Calculated properties

With PET-OMAD-S (machine-learned potential), we obtain for SnGe2SeTe2 [P3m1] (+0.75% biaxial strain in the (0001) plane) a cell volume per atom of 26.4 Å³/atom. With DFT (PBE), we obtain for Pd1 Pt1 [Fd-3m] a cell volume per atom of 15.4 Å³/atom.